DFT (r2SCAN) predicts that a (11-20) slab of Al2PtIrMg4 (P-6m2) (4.3 Å thick film) has a DOS within ~0.2 eV of E_F of 0.567 states/eV per atom. rev-vdW-DF2 gives Au2InSb (P4/mmm) (remark: doubtful: it includes the strain energy of another functional's geometry) an E_form of -0.07 eV per atom. PET-OMat-S (machine-learned potential) predicts that neutral antisite In on the Al sublattice (5-fold site) in Al2InSc3N6 (Cm) (vs. pure elements, 36 atoms/cell) has a formation energy of 3.01 eV. hybrid DFT (HSE06) gives MoZr2Si6 (C222) a DOS within ~0.4 eV of E_F of 0.216 states/eV per atom. PBEsol+DMFT predicts that Zr on the Ba site (4-fold site) in palmierite-type Nb2Ba3O8 (R-3m) (on 1 of 6 sublattice sites) has a maximum dynamically screened moment of a d shell in the paramagnetic state of 0.673 Bohr magnetons and a largest instantaneous d-electron local moment of 1.598 Bohr magnetons. DFT (PBEsol) predicts that KHSe3 (P-1) has a mean atomic volume of 25.5 Å³/atom. DFT (PBEsol) predicts that neutral antisite Co on the Nb sublattice (next to 12 Co and 4 Nb) in AlCo8Nb3 (P3m1) (calculated in a cell of 36 atoms) has a mean outward displacement of first-shell atoms from the defect site of -0.044 angstrom and a maximum displacement of a host atom from its unrelaxed position of 0.186 angstrom. DFT (r2SCAN) gives a neutral Sc interstitial in Sc5CO5 (C2/m) (33-atom cell) a maximum displacement of a host atom from its unrelaxed position of 0.165 angstrom. hybrid DFT (HSE06) predicts that Al substituting for B in Rb2B2Se7 (P-1) (1 in 8) has a ΔE_sub of -1.67 eV. hybrid DFT (HSE06) predicts that neutral antisite S on the Se sublattice (site 2 of 2) in ReW3S4Se4 (Pmm2) (vs. pure elements, 24 atoms/cell) (remark: doubtful: it includes the strain energy of another functional's geometry) has a formation energy of -0.44 eV. DFT (r2SCAN) predicts that a (110) film of MoRu3Si2 (about 8 Å thick (on the ordered crystal's own axes), with Ni for the outermost Ru) has a DOS within ~0.2 eV of E_F of 0.380 states/eV per atom. BLYP predicts that neutral antisite La on the Au sublattice in AuLa2Ge (P4/mmm) (vs. pure elements, 32 atoms/cell) (remark: doubtful: it includes the strain energy of another functional's geometry) has a formation energy of 3.21 eV. HISS predicts that a (010) slab of BiOsSe (P2_1/c) (16.0 Å thick film) has a calculated VBM–CBM gap of 0.50 eV. PBEsol+DMFT gives Cd on the Li site in FeLa2LiO6 (R-3) (on 1 of 4 sublattice sites) (remark: not the ground state) a maximum dynamically screened moment of a d shell in the paramagnetic state of 2.915 Bohr magnetons and a largest instantaneous d-electron local moment of 3.167 Bohr magnetons. PET-OMAD-S+D3(BJ) (machine-learned potential) predicts that a nanosheet of ReMoTaSe6 (Cm) (layer count 1) has a cleavage energy of 0.86 J/m2. DFT (r2SCAN) gives neutral antisite Sn on the Ag sublattice in Sn2Ag (I4/mmm) (calculated in a cell of 27 atoms) a DOS within ~0.4 eV of E_F of 0.389 states/eV per atom.